Simulation summary

Si(110) covered with hydrogen except at the reacting site, gain peak (mostly the Si-H stretch of SiH bonded to three Si) in the infrared difference spectrum (after less before, reacting groups only, field normal to the surface, 20 cm-1 line width) of the step GeCl4(g) → GeCl3* + Cl* (at two bonded surface atoms (bare Si and bare Si)), 1.3 nm² supercell
functional: r2SCAN+rVV10
remark: not checked against measurements; the product may have lower forms
IR intensity gain per cell, expressed as a single line of equal peak height: 11 km/mol

α-cristobalite SiO2(101) with 4.9 single silanols per nm², gain peak (mostly the bend of OH bonded to Hf and Si) in the infrared difference spectrum (after less before, reacting groups only, field normal to the surface, 20 cm-1 line width) of the step O-SiMe3* + HfCl4 → O-HfCl3* + SiMe3Cl (earlier: SiMe3(NMe2) binds at O-H and loses NMe2 as HNMe2), 1.6 nm² cell
functional: r2SCAN+rVV10
remark: not checked against measurements; the product may have lower forms
IR intensity gain per cell, expressed as a single line of equal peak height: 140 km/mol